Relaxed structures from a DFT study of aniline adsorbed on diamond(111), with one H on each top C atom

They can include metastable forms and reference structures, such as a clean host or a free molecule. Learned potentials proposed many of the starting structures, and made any amorphous part.

A slab (C102H39N), relaxed in r2SCAN+rVV10 with the first 48 atoms held:
142
Lattice="10.0616 0 0 -5.0308 8.7136 0 0 0 28" pbc="T T F"
H 1.258 0.726 5
H 3.773 0.726 5
H 6.288 0.726 5
H 8.804 0.726 5
H 0 2.905 5
H 2.515 2.905 5
H 5.031 2.905 5
H 7.546 2.905 5
H -1.258 5.083 5
H 1.258 5.083 5
H 3.773 5.083 5
H 6.288 5.083 5
H -2.515 7.261 5
H 0 7.261 5
H 2.515 7.261 5
H 5.031 7.261 5
C 1.258 0.726 6.101
C 3.773 0.726 6.101
C 6.288 0.726 6.101
C 8.804 0.726 6.101
C 0 2.905 6.101
C 2.515 2.905 6.101
C 5.031 2.905 6.101
C 7.546 2.905 6.101
C -1.258 5.083 6.101
C 1.258 5.083 6.101
C 3.773 5.083 6.101
C 6.288 5.083 6.101
C -2.515 7.261 6.101
C 0 7.261 6.101
C 2.515 7.261 6.101
C 5.031 7.261 6.101
C 0 0 6.615
C 2.515 0 6.615
C 5.031 0 6.615
C 7.546 0 6.615
C -1.258 2.178 6.615
C 1.258 2.178 6.615
C 3.773 2.178 6.615
C 6.288 2.178 6.615
C -2.515 4.357 6.615
C 0 4.357 6.615
C 2.515 4.357 6.615
C 5.031 4.357 6.615
C -3.773 6.535 6.615
C -1.258 6.535 6.615
C 1.258 6.535 6.615
C 3.773 6.535 6.615
C 0 0 8.155
C 2.515 0 8.155
C 5.031 0 8.155
C 7.546 0 8.155
C -1.258 2.178 8.155
C 1.257 2.178 8.156
C 3.773 2.178 8.155
C 6.288 2.178 8.155
C -2.515 4.357 8.156
C 0 4.357 8.155
C 2.515 4.357 8.156
C 5.031 4.357 8.155
C -3.773 6.535 8.155
C -1.258 6.535 8.156
C 1.258 6.535 8.155
C 3.773 6.535 8.155
C 0 1.452 8.668
C 2.515 1.452 8.668
C 5.031 1.452 8.668
C 7.546 1.452 8.668
C -1.258 3.63 8.668
C 1.258 3.631 8.668
C 3.773 3.631 8.668
C 6.288 3.631 8.668
C -2.516 5.809 8.668
C 0 5.809 8.667
C 2.515 5.809 8.668
C 5.031 5.809 8.668
C -3.773 7.987 8.668
C -1.258 7.987 8.667
C 1.258 7.987 8.668
C 3.773 7.987 8.668
C -0.001 1.452 10.215
C 2.514 1.452 10.216
C 5.031 1.452 10.215
C 7.547 1.452 10.214
C -1.258 3.63 10.215
C 1.257 3.63 10.216
C 3.773 3.631 10.216
C 6.289 3.63 10.215
C -2.516 5.809 10.216
C 0 5.809 10.215
C 2.515 5.809 10.215
C 5.031 5.81 10.215
C -3.774 7.988 10.215
C -1.258 7.987 10.215
C 1.258 7.988 10.215
C 3.773 7.988 10.214
C 1.257 0.726 10.703
C 3.773 0.726 10.701
C 6.289 0.727 10.701
C 8.804 0.726 10.705
C 0 2.904 10.703
C 2.515 2.904 10.703
C 5.031 2.904 10.702
C 7.546 2.904 10.703
C -1.258 5.082 10.702
C 1.258 5.083 10.701
C 3.773 5.083 10.702
C 6.288 5.083 10.702
C -2.516 7.261 10.702
C 0 7.261 10.699
C 2.516 7.261 10.702
C 5.03 7.261 10.703
H 1.252 0.726 11.807
H 3.772 0.727 11.807
H 6.294 0.729 11.805
H 8.804 0.726 11.807
H -0.002 2.9 11.807
H 2.514 2.904 11.808
H 5.032 2.904 11.807
H 7.548 2.9 11.806
H -1.258 5.081 11.807
H 1.258 5.082 11.807
H 3.774 5.085 11.807
H 6.288 5.083 11.807
H -2.517 7.262 11.807
H -0.002 7.261 11.805
H 2.521 7.265 11.805
H 5.028 7.264 11.806
H 1.221 7.118 14.025
H 0.438 8.594 14.024
C 7.537 1.393 14.407
H 6.619 1.972 14.386
H 3.591 6.894 14.392
C 3.631 7.978 14.41
N 1.212 8.059 14.388
C 2.437 8.709 14.384
C -0.112 1.307 14.484
H 0.845 1.812 14.522
C 8.765 2.035 14.457
H -1.267 3.119 14.471
H -4.296 8.045 14.477
C 4.853 8.631 14.46

A slab (C102H39N), relaxed in r2SCAN+rVV10 with the first 48 atoms held:
142
Lattice="10.0616 0 0 -5.0308 8.7136 0 0 0 28" pbc="T T F"
H 1.258 0.726 5
H 3.773 0.726 5
H 6.288 0.726 5
H 8.804 0.726 5
H 0 2.905 5
H 2.515 2.905 5
H 5.031 2.905 5
H 7.546 2.905 5
H -1.258 5.083 5
H 1.258 5.083 5
H 3.773 5.083 5
H 6.288 5.083 5
H -2.515 7.261 5
H 0 7.261 5
H 2.515 7.261 5
H 5.031 7.261 5
C 1.258 0.726 6.101
C 3.773 0.726 6.101
C 6.288 0.726 6.101
C 8.804 0.726 6.101
C 0 2.905 6.101
C 2.515 2.905 6.101
C 5.031 2.905 6.101
C 7.546 2.905 6.101
C -1.258 5.083 6.101
C 1.258 5.083 6.101
C 3.773 5.083 6.101
C 6.288 5.083 6.101
C -2.515 7.261 6.101
C 0 7.261 6.101
C 2.515 7.261 6.101
C 5.031 7.261 6.101
C 0 0 6.615
C 2.515 0 6.615
C 5.031 0 6.615
C 7.546 0 6.615
C -1.258 2.178 6.615
C 1.258 2.178 6.615
C 3.773 2.178 6.615
C 6.288 2.178 6.615
C -2.515 4.357 6.615
C 0 4.357 6.615
C 2.515 4.357 6.615
C 5.031 4.357 6.615
C -3.773 6.535 6.615
C -1.258 6.535 6.615
C 1.258 6.535 6.615
C 3.773 6.535 6.615
C 0 0 8.155
C 2.515 0 8.155
C 5.031 0 8.155
C 7.546 0 8.155
C -1.258 2.178 8.155
C 1.258 2.178 8.155
C 3.773 2.178 8.155
C 6.288 2.178 8.155
C -2.515 4.357 8.156
C 0 4.357 8.155
C 2.515 4.357 8.155
C 5.031 4.357 8.155
C -3.773 6.535 8.155
C -1.258 6.535 8.155
C 1.258 6.535 8.156
C 3.773 6.535 8.156
C 0 1.452 8.668
C 2.515 1.452 8.668
C 5.031 1.452 8.668
C 7.546 1.452 8.668
C -1.258 3.631 8.668
C 1.258 3.631 8.668
C 3.773 3.631 8.668
C 6.289 3.631 8.668
C -2.516 5.809 8.668
C 0 5.809 8.667
C 2.516 5.809 8.668
C 5.031 5.809 8.668
C -3.773 7.988 8.668
C -1.258 7.987 8.668
C 1.258 7.988 8.667
C 3.773 7.987 8.668
C 0.001 1.452 10.215
C 2.514 1.452 10.214
C 5.03 1.452 10.215
C 7.547 1.452 10.216
C -1.257 3.63 10.216
C 1.258 3.63 10.215
C 3.772 3.631 10.215
C 6.289 3.631 10.216
C -2.516 5.809 10.216
C 0 5.809 10.215
C 2.515 5.809 10.216
C 5.031 5.81 10.216
C -3.774 7.989 10.215
C -1.258 7.988 10.215
C 1.258 7.987 10.215
C 3.774 7.988 10.215
C 1.258 0.727 10.705
C 3.773 0.727 10.701
C 6.288 0.726 10.701
C 8.805 0.726 10.703
C 0 2.904 10.703
C 2.515 2.904 10.703
C 5.03 2.905 10.702
C 7.546 2.905 10.703
C -1.258 5.083 10.701
C 1.258 5.082 10.702
C 3.773 5.083 10.702
C 6.288 5.083 10.702
C -2.516 7.262 10.702
C 0 7.261 10.7
C 2.516 7.262 10.702
C 5.031 7.262 10.703
H 1.258 0.728 11.807
H 3.767 0.729 11.805
H 6.29 0.727 11.807
H 8.809 0.727 11.807
H 0.002 2.9 11.806
H 2.514 2.901 11.805
H 5.029 2.904 11.807
H 7.548 2.904 11.808
H -1.257 5.082 11.807
H 1.258 5.081 11.807
H 3.773 5.082 11.807
H 6.288 5.084 11.808
H -2.52 7.266 11.806
H 0.001 7.261 11.805
H 2.517 7.262 11.807
H 5.033 7.265 11.807
H -1.295 7.114 14.045
H -0.435 8.546 14.024
C 2.608 0.057 14.394
C 2.615 1.457 14.404
H 3.563 1.985 14.372
H -3.674 7.021 14.428
C -3.654 8.106 14.435
N -1.234 8.057 14.396
C 0.192 0.111 14.488
C 0.202 1.502 14.498
H -0.725 2.059 14.538
C 1.424 2.165 14.457
H 1.453 3.249 14.46
H 4.281 8.289 14.516

A slab (C102H39N), relaxed in r2SCAN+rVV10 with the first 48 atoms held:
142
Lattice="10.0616 0 0 -5.0308 8.7136 0 0 0 28" pbc="T T F"
H 1.258 0.726 5
H 3.773 0.726 5
H 6.288 0.726 5
H 8.804 0.726 5
H 0 2.905 5
H 2.515 2.905 5
H 5.031 2.905 5
H 7.546 2.905 5
H -1.258 5.083 5
H 1.258 5.083 5
H 3.773 5.083 5
H 6.288 5.083 5
H -2.515 7.261 5
H 0 7.261 5
H 2.515 7.261 5
H 5.031 7.261 5
C 1.258 0.726 6.101
C 3.773 0.726 6.101
C 6.288 0.726 6.101
C 8.804 0.726 6.101
C 0 2.905 6.101
C 2.515 2.905 6.101
C 5.031 2.905 6.101
C 7.546 2.905 6.101
C -1.258 5.083 6.101
C 1.258 5.083 6.101
C 3.773 5.083 6.101
C 6.288 5.083 6.101
C -2.515 7.261 6.101
C 0 7.261 6.101
C 2.515 7.261 6.101
C 5.031 7.261 6.101
C 0 0 6.615
C 2.515 0 6.615
C 5.031 0 6.615
C 7.546 0 6.615
C -1.258 2.178 6.615
C 1.258 2.178 6.615
C 3.773 2.178 6.615
C 6.288 2.178 6.615
C -2.515 4.357 6.615
C 0 4.357 6.615
C 2.515 4.357 6.615
C 5.031 4.357 6.615
C -3.773 6.535 6.615
C -1.258 6.535 6.615
C 1.258 6.535 6.615
C 3.773 6.535 6.615
C 0 0 8.155
C 2.515 0 8.155
C 5.031 0 8.156
C 7.546 0 8.155
C -1.258 2.178 8.155
C 1.258 2.178 8.155
C 3.773 2.178 8.155
C 6.288 2.178 8.155
C -2.515 4.357 8.155
C 0 4.357 8.155
C 2.515 4.357 8.155
C 5.031 4.357 8.155
C -3.773 6.535 8.155
C -1.258 6.535 8.155
C 1.258 6.535 8.155
C 3.773 6.535 8.155
C 0 1.452 8.668
C 2.515 1.452 8.668
C 5.031 1.452 8.668
C 7.546 1.452 8.668
C -1.258 3.631 8.668
C 1.258 3.631 8.668
C 3.773 3.631 8.668
C 6.288 3.631 8.668
C -2.516 5.809 8.668
C 0 5.809 8.668
C 2.515 5.809 8.668
C 5.031 5.809 8.668
C -3.773 7.987 8.668
C -1.258 7.987 8.668
C 1.258 7.987 8.668
C 3.773 7.987 8.668
C 0 1.453 10.215
C 2.515 1.452 10.215
C 5.03 1.452 10.216
C 7.546 1.452 10.215
C -1.258 3.63 10.214
C 1.257 3.63 10.215
C 3.772 3.63 10.215
C 6.289 3.63 10.215
C -2.515 5.809 10.215
C 0 5.809 10.215
C 2.515 5.809 10.215
C 5.031 5.809 10.216
C -3.773 7.988 10.215
C -1.258 7.988 10.216
C 1.257 7.987 10.216
C 3.773 7.988 10.215
C 1.257 0.727 10.703
C 3.772 0.726 10.703
C 6.289 0.727 10.702
C 8.804 0.727 10.702
C -0.001 2.905 10.704
C 2.515 2.905 10.703
C 5.03 2.905 10.701
C 7.546 2.905 10.702
C -1.258 5.083 10.702
C 1.257 5.083 10.702
C 3.772 5.083 10.702
C 6.289 5.083 10.702
C -2.516 7.261 10.701
C 0 7.261 10.701
C 2.515 7.261 10.702
C 5.031 7.262 10.702
H 1.259 0.73 11.806
H 3.767 0.729 11.807
H 6.289 0.727 11.807
H 8.806 0.729 11.805
H -0.001 2.905 11.806
H 2.513 2.901 11.806
H 5.03 2.904 11.807
H 7.55 2.905 11.805
H -1.257 5.079 11.805
H 1.256 5.08 11.805
H 3.771 5.082 11.807
H 6.29 5.082 11.807
H -2.516 7.262 11.807
H -0.001 7.26 11.807
H 2.515 7.261 11.807
H 5.03 7.263 11.807
N 2.393 1.543 14.323
H -0.018 0.445 14.4
C -0.025 1.53 14.424
H 7.905 1.661 14.441
C -1.227 2.22 14.445
C 1.191 2.225 14.416
C 1.164 3.625 14.424
H 2.098 4.176 14.4
C -0.046 4.303 14.445
H -0.043 5.388 14.441
C -1.252 3.611 14.457
H -2.194 4.145 14.462
H 2.384 0.582 14.624
H 3.213 2.044 14.623

A slab (C102H39N), relaxed in r2SCAN+rVV10 with the first 48 atoms held:
142
Lattice="10.0616 0 0 -5.0308 8.7136 0 0 0 28" pbc="T T F"
H 1.258 0.726 5
H 3.773 0.726 5
H 6.288 0.726 5
H 8.804 0.726 5
H 0 2.905 5
H 2.515 2.905 5
H 5.031 2.905 5
H 7.546 2.905 5
H -1.258 5.083 5
H 1.258 5.083 5
H 3.773 5.083 5
H 6.288 5.083 5
H -2.515 7.261 5
H 0 7.261 5
H 2.515 7.261 5
H 5.031 7.261 5
C 1.258 0.726 6.101
C 3.773 0.726 6.101
C 6.288 0.726 6.101
C 8.804 0.726 6.101
C 0 2.905 6.101
C 2.515 2.905 6.101
C 5.031 2.905 6.101
C 7.546 2.905 6.101
C -1.258 5.083 6.101
C 1.258 5.083 6.101
C 3.773 5.083 6.101
C 6.288 5.083 6.101
C -2.515 7.261 6.101
C 0 7.261 6.101
C 2.515 7.261 6.101
C 5.031 7.261 6.101
C 0 0 6.615
C 2.515 0 6.615
C 5.031 0 6.615
C 7.546 0 6.615
C -1.258 2.178 6.615
C 1.258 2.178 6.615
C 3.773 2.178 6.615
C 6.288 2.178 6.615
C -2.515 4.357 6.615
C 0 4.357 6.615
C 2.515 4.357 6.615
C 5.031 4.357 6.615
C -3.773 6.535 6.615
C -1.258 6.535 6.615
C 1.258 6.535 6.615
C 3.773 6.535 6.615
C 0 0 8.155
C 2.515 0 8.155
C 5.031 0 8.155
C 7.546 0 8.155
C -1.258 2.178 8.156
C 1.258 2.178 8.155
C 3.773 2.179 8.155
C 6.288 2.178 8.156
C -2.515 4.357 8.156
C 0 4.357 8.155
C 2.515 4.357 8.155
C 5.031 4.357 8.155
C -3.773 6.535 8.155
C -1.258 6.535 8.155
C 1.258 6.535 8.155
C 3.773 6.535 8.155
C 0 1.452 8.668
C 2.515 1.452 8.668
C 5.031 1.452 8.668
C 7.546 1.452 8.668
C -1.258 3.631 8.668
C 1.258 3.631 8.668
C 3.773 3.631 8.668
C 6.288 3.631 8.668
C -2.515 5.809 8.668
C 0 5.809 8.668
C 2.515 5.809 8.668
C 5.031 5.809 8.668
C -3.773 7.987 8.668
C -1.258 7.987 8.668
C 1.257 7.987 8.668
C 3.773 7.987 8.668
C 0 1.452 10.216
C 2.515 1.453 10.215
C 5.031 1.453 10.216
C 7.546 1.452 10.216
C -1.258 3.631 10.216
C 1.258 3.631 10.215
C 3.773 3.631 10.215
C 6.288 3.631 10.215
C -2.516 5.809 10.216
C 0.001 5.809 10.215
C 2.516 5.809 10.214
C 5.03 5.809 10.214
C -3.774 7.987 10.215
C -1.258 7.987 10.216
C 1.258 7.987 10.215
C 3.773 7.987 10.215
C 1.258 0.726 10.702
C 3.773 0.726 10.702
C 6.288 0.726 10.701
C 8.804 0.725 10.702
C 0 2.905 10.702
C 2.515 2.905 10.702
C 5.03 2.905 10.703
C 7.546 2.905 10.702
C -1.257 5.083 10.702
C 1.258 5.083 10.703
C 3.773 5.083 10.704
C 6.288 5.083 10.702
C -2.516 7.261 10.702
C 0 7.261 10.703
C 2.515 7.261 10.702
C 5.03 7.261 10.702
H 1.258 0.726 11.807
H 3.773 0.727 11.807
H 6.288 0.724 11.807
H 8.804 0.724 11.807
H 0.002 2.906 11.807
H 2.517 2.908 11.806
H 5.029 2.909 11.806
H 7.545 2.906 11.807
H -1.256 5.085 11.807
H 1.259 5.087 11.805
H 3.773 5.084 11.806
H 6.284 5.084 11.806
H -2.516 7.261 11.807
H 0.005 7.257 11.806
H 2.514 7.257 11.805
H 5.028 7.258 11.805
N 1.102 6.355 14.326
H 1.661 3.764 14.397
C 2.535 4.407 14.43
C 2.367 5.797 14.425
C 3.505 6.612 14.445
H 3.389 7.691 14.425
H 3.914 2.775 14.456
C 3.807 3.854 14.461
H 5.927 4.229 14.5
C 4.936 4.666 14.485
C 4.772 6.047 14.476
H 5.64 6.697 14.484
H 0.335 5.771 14.616
H 1.011 7.309 14.633
